Calculated properties

* PbGe2Se2Te (P3m1): MACE-MPA-0 (machine-learned potential) formation energy -0.27 eV per atom
* ordered Zn₀.₅Cd₀.₅S₀.₂₅Se₀.₅Te₀.₂₅ (Amm2, orthorhombic): r²SCAN computed band gap 0.85 eV
* Mg5RhZn (P4/mmm): AM05 bulk modulus 57 GPa
* TaNiSr₂O₆ (Fm3̄m, cubic), alternating spin-up and spin-down (001) planes: GGA-PBEsol net magnetic moment 0.00 μB per atom
* PtCo3B2 (Fmm2): PET-OMat-S (machine-learned potential) lowest optical phonon at the zone centre (negative if imaginary) 28.24 cm⁻¹
* SrCd5Bi4 (P-3m1), -0.5% uniaxial strain along [11-20]: SOGGA density of states within about 0.2 eV of the Fermi level 0.273 states/eV per atom
* Pb₃Cu₃Se₅Te (P3m1, trigonal), keeping the Sn₃Pb₃Se₅Te lattice: PBEsol+DMFT largest lasting moment of a d shell in the paramagnet 0.009 μB, largest instantaneous moment of a d shell 0.226 μB, mass enhancement of the quasiparticles 1.000
* potassium tellurate (K₂TeO₄) (I4/mmm, tetragonal): GGA-PBEsol elastic constant C13 26.81 GPa, elastic constant C33 102.4 GPa, elastic constant C44 19.42 GPa, Poisson's ratio (Hill average) 0.256, longitudinal speed of sound in a polycrystal 5.452 km/s, transverse speed of sound in a polycrystal 3.123 km/s